r²SCAN gives Y on Ta's site in amorphous Ru37Ta37N26 (mean over sites) (remark: not checked against measurements; a learned potential made the glass; some hops differ from the host atom's; only 2 sites gave a value; sites were chosen for an easy hop of the host's atom) an E_b(solute–V_Ta), neighbouring pair, positive for attraction of -0.06 eV and a ΔQ relative to Ta self-diffusion (ΔE_m − E_b, vacancy mechanism, E_b > 0 for attraction) of -1.01 eV.

PBEsol on r2SCAN geometries gives substitutional niobium on an tantalum site in a-Ru37Ta37N26 (avg. over sites) (remark: not checked against measurements; a learned potential made the glass; only 2 sites gave a value; sites were chosen for an easy hop of the host's atom) an E_b(solute–V_Ta), neighbouring pair, positive for attraction of -0.06 eV, a vacancy exchange barrier with a neighboring Ta vacancy of 1.51 eV and a ΔQ relative to Ta self-diffusion (ΔE_m − E_b, vacancy mechanism, E_b > 0 for attraction) of 0.01 eV.